Crystal	Symmetry	System	Functional	Result	expt.
AlGa3InN5	Cm	neutral Ga vacancy (site 3 of 3), relative to the pure elements, supercell of 30 atoms	DFT-PBE	ΔEf 6.91 eV	-
Ga2BSbP2	P1	-	PET-MAD-S 1.6 (machine-learned potential)	bulk modulus K 85 GPa	-
RbC2N3	-	(100)-oriented slab, ≈9 Å thick, N → As substitution at the outermost N sites	DFT (LDA)	electron affinity 2.36 eV	-
GeSi7	R3m	Al incorporated on the Ge sublattice, 1 of 4 replaced	DFT (LDA)	calculated maximum gap around the Fermi energy 0.242 eV; calculated energy of the lowest unoccupied state relative to the highest occupied state 0.000 eV	-
AlGa3N4	P3m1	neutral Ga vacancy (site 2 of 3), relative to the pure elements, supercell of 32 atoms	SevenNet-l3i5 (machine-learned potential)	ΔEf 7.09 eV	-
ZnMgO2	P-6m2	neutral Zn on the Mg site, 32-atom simulation cell	DFT-HSE06	calculated maximum gap around the Fermi energy 2.926 eV; calculated energy of the lowest unoccupied state relative to the highest occupied state 2.926 eV	Mg0.5Zn0.5O (alloy): band gap 4.5 eV (film)
NbTiGe2(010) surface	Cmmm	4.7-Å-thick slab	DFT-PBE	calculated bandgap 0.00 eV	-
MoS2	-	two-dimensional crystal, at an in-plane biaxial strain of +1.5%	DFT (LDA)	electron affinity 4.57 eV	-